First-principles data

- TiRuFeAl [F-43m]: LDA density of states within about 0.2 eV of the Fermi level 0.959 states/eV per atom, mean Fermi velocity 2.512 10⁵ m/s, spin polarisation near the Fermi level -46.31 %, largest spin moment on one atom 0.709 μB
- Cd2HgS3 [Cm], Cl substituting for S (site 2 of 6), substituted fraction x = 1/18: LDA (remark: doubtful: it includes the strain energy of another functional's geometry) substitution energy 0.4 eV
- Np2Pt2In [P4/mbm], (100) surface, 11.4 Å film: GGA-PBEsol computed band gap 0.0 eV
- Ti2RuCoSi2 [Pmn2_1]: PET-OMat-S (machine-learned potential) shear modulus (Hill average) 80.36 GPa, Young's modulus (Hill average) 210.3 GPa, Poisson's ratio (Hill average) 0.308, longitudinal speed of sound in a polycrystal 6.823 km/s, transverse speed of sound in a polycrystal 3.592 km/s, elastic Debye temperature 497.8 K
- 413 MAX phase Ti4AlN3, Cr substituting for Al, 12.5% Cr-doped: r²SCAN lattice constant a 2.978 Å, lattice constant c 23.49 Å, mean distance from the doped site to its 12 nearest neighbours 2.912 Å, change in volume per atom 0.162 %
- CdZn2O3 [I-4m2], Fe substituting for Zn, 1 in 10: HSEsol (remark: doubtful: the moment doesn't fit the electron count, so bands are partly filled on this k-mesh) computed widest gap near the Fermi level 1.335 eV, computed gap between filled and empty levels 0.000 eV, net spin moment of the cell 4.5 μB, largest spin moment on one atom 3.939 μB
- wurtzite-derived beryllium silicon nitride, (100) facet, 10.0 Å slab: BEEF-vdW computed band gap 2.5 eV
- B2NP [Pmc2_1], (110) facet, 5.0 Å slab: SCAN ionization energy 5.7 eV
- Mg5VRh6 [Cmmm], (010) facet, 12.9 Å slab: r²SCAN+rVV10 (remark: doubtful: it includes the strain energy of another functional's geometry) surface energy 1.8 J/m2
- TaNbCr2B4 [Cm]: TASK density of states within about 0.4 eV of the Fermi level 0.460 states/eV per atom
- Ga2PBi [I-42d]: SCAN (remark: doubtful: it includes the strain energy of another functional's geometry) energy of formation -0.2 eV/atom
- SrCuCo2F8 [Cmmm], (010) surface, 7.2 Å film: r²SCAN+rVV10 electron affinity 5.5 eV
- Fe2Co3Ge [P-3m1], (10-10) facet, 10.3 Å slab: r²SCAN density of states within about 0.2 eV of the Fermi level 0.396 states/eV per atom, spin polarisation near the Fermi level -22.61 %, largest spin moment on one atom 3.099 μB
- CaPtPdGa5 [Imm2], (010) facet, 11.0 Å slab: r²SCAN surface energy 1.1 J/m2
- Hf3Co2Au3 [P-62m], (10-10) facet, 18.0 Å slab: GGA-PBEsol surface energy 2.5 J/m2
- Li2HfBr6 [P-31m], two-dimensional (2D) nanosheet, 2 ML: r²SCAN+D3(BJ) ionization energy 7.6 eV